Calculated properties

Calculations on the (110) face of CsCl-type BrRb [Pm-3m, #221] (8.6 Å film) with LDA yield a specific surface energy of 0.24 J m-2.

Calculations on As3Br2Ca6Cl [P31m, #157] with PBE yield a formation energy referenced to the P3m1 phases of Ca2AsCl and Ca2AsBr of 1.800 meV per atom.